Simulation summary

Crystal; Symmetry; Method; First-shell ⟨d⟩ at the Al site [Å]
Al6Te2S; C2/m; PBEsol; 2.887
Ag2CuAl9 intermetallic; No. 12; PBEsol; 2.814
Sr2Mg2ZnAu3Al4; No. 8; r²SCAN; 2.703
Al4N2PSb; Cm; r2SCAN+rVV10; 1.970